{"compound": "GaZn5La6", "space_group": "Cmmm", "method": "DFT-r2SCAN", "permittivity at 633 nm (ε1)": -4.4, "permittivity at 633 nm (ε2)": 21}
{"compound": "CoCuS2", "space_group": "P21/m", "method": "DFT-r2SCAN", "hole mass (at 7° from c) [m_e]": 0.87, "hole mass (along b) [m_e]": 1.6, "hole mass (at 7° from the normal to the bc plane) [m_e]": 2.9}
{"compound": "In8Au2Ir3", "space_group": "Cmmm", "method": "DFT-r2SCAN", "reflectance (450 nm) [%]": 48, "reflectance (550 nm) [%]": 50, "reflectance (633 nm) [%]": 54, "reflectance (650 nm) [%]": 55}
{"compound": "K3Cr2HfSe6", "space_group": "C2/m", "method": "r2SCAN+rVV10", "resistivity times mean free path along worst axis [×10⁻¹⁶ Ω m²]": 204, "spin polarisation of current [%]": 100}
{"compound": "LiBF4", "space_group": "P3121", "method": "DFT-HSE06", "calculated band gap [eV]": 10.85}
{"compound": "AlGeS", "space_group": "R-3m", "method": "r2SCAN+rVV10", "mean Bader charge (Al) [e]": 2.15, "mean Bader charge (Ge) [e]": -0.58, "mean Bader charge (S) [e]": -1.57}
{"compound": "Sn7Au4Sr3", "space_group": "C2/m", "method": "DFT-r2SCAN", "states at the Fermi level [per eV per atom]": 0.36}
{"compound": "Y2ScPt2In3", "space_group": "Amm2", "method": "DFT-r2SCAN", "states at the Fermi level [per eV per atom]": 0.54}
{"compound": "SnZn4Au3Ca2", "space_group": "P-4m2", "system": "119Sn nuclear gamma resonance (NGR) spectrum", "method": "DFT-r2SCAN", "isomer shift against CaSnO3 or SnO2 (Sn) [mm/s]": 1.92, "quadrupole splitting (Sn) [mm/s]": 0.99, "field gradient Vzz (Sn) [×10²¹ V/m²]": -12.0, "field gradient's asymmetry (Sn)": 0.00}
{"compound": "Be4Pt5Ti", "space_group": "P4/mmm", "method": "DFT-r2SCAN", "mean Bader charge (Ti) [e]": 1.42, "mean Bader charge (Pt) [e]": -1.59, "mean Bader charge (Be) [e]": 1.63}
{"compound": "SnAuYS3", "space_group": "Cmcm", "method": "DFT-r2SCAN", "energy of formation [eV per atom]": -1.16}
{"compound": "Cu4Ca2AsP3", "space_group": "P-4m2", "method": "DFT-r2SCAN", "plasma frequency [eV]": 4.67, "rms Fermi velocity [×10⁵ m/s]": 7.10, "resistivity times mean free path [×10⁻¹⁶ Ω m²]": 17.1, "lowest plasma frequency [eV]": 2.10, "highest plasma frequency [eV]": 5.52, "resistivity times mean free path along best axis [×10⁻¹⁶ Ω m²]": 12.3}
{"compound": "CrAg2BaS4", "space_group": "I-42m", "method": "DFT-r2SCAN", "electrons per atom (filled shells, S 3p)": 4.9, "band centre from the valence band top (filled shells, S 3p) [eV]": -3.39}
{"compound": "C16H13Br2NO", "space_group": "P21/m", "method": "DFT-HSE06", "calculated band gap [eV]": 2.93}
{"compound": "HgMgTe2", "space_group": "R3m", "method": "r2SCAN+rVV10", "nearest neighbours (Mg–Te) [Å]": 2.78, "nearest neighbours (Hg–Te) [Å]": 2.82}
{"compound": "Mg2(BO3)F", "space_group": "Pnma", "method": "DFT-r2SCAN", "electron mass (along b) [m_e]": 0.38, "electron mass (along c) [m_e]": 0.53, "electron mass (along a) [m_e]": 0.56}
{"compound": "RhPtSbO6", "space_group": "P-31c", "method": "DFT-r2SCAN", "bulk over shear modulus": 2.02, "longitudinal sound speed [km/s]": 6.33, "transverse sound speed [km/s]": 3.46, "mean sound speed [km/s]": 3.86, "Debye temperature [K]": 517, "minimum lattice thermal conductivity [W/(m K)]": 1.5}
{"compound": "Hf2TiZn", "space_group": "P4/mmm", "method": "DFT-r2SCAN", "nearest neighbours (Hf–Zn) [Å]": 2.88, "nearest neighbours (Hf–Ti) [Å]": 2.95}
{"compound": "Al5Pt2La", "space_group": "Immm", "method": "DFT-r2SCAN", "remark": "metallic, and in good metals electrons carry most of the heat", "bulk over shear modulus": 1.79, "longitudinal sound speed [km/s]": 5.05, "transverse sound speed [km/s]": 2.86, "mean sound speed [km/s]": 3.18, "Debye temperature [K]": 357, "minimum lattice thermal conductivity [W/(m K)]": 0.85}
{"compound": "BaLaCu2Si2", "space_group": "P-3m1", "method": "DFT-r2SCAN", "plasma frequency [eV]": 3.32, "rms Fermi velocity [×10⁵ m/s]": 5.42, "resistivity times mean free path [×10⁻¹⁶ Ω m²]": 26.2, "lowest plasma frequency [eV]": 0.84, "highest plasma frequency [eV]": 4.02, "resistivity times mean free path along best axis [×10⁻¹⁶ Ω m²]": 18.1}
{"compound": "Sn2Pd3Sr2", "space_group": "C2/m", "method": "DFT-r2SCAN", "interband ε2 (0.5 eV)": 31, "interband ε2 (0.75 eV)": 37, "interband ε2 (1 eV)": 32, "interband ε2 (1.25 eV)": 27, "interband ε2 (1.5 eV)": 19, "interband ε2 (2 eV)": 12}
{"compound": "GdPoAt", "space_group": "Pmmn", "method": "r2SCAN+rVV10 shifted to the HSE06 gap", "refractive index at 589 nm (along a)": 3.31, "refractive index at 589 nm (along b)": 3.71, "refractive index at 589 nm (along c)": 2.95}
{"compound": "BaAg5Sn2", "space_group": "Immm", "method": "DFT-r2SCAN", "absorption of a small sphere in water (400 to 700 nm) [μm²/μm³]": 27, "absorption of a small sphere in water (700 to 1350 nm) [μm²/μm³]": 6.1}
{"compound": "Mo5W4Nb", "space_group": "P4/mmm", "method": "DFT-r2SCAN", "resistivity times mean free path along worst axis [×10⁻¹⁶ Ω m²]": 10.1}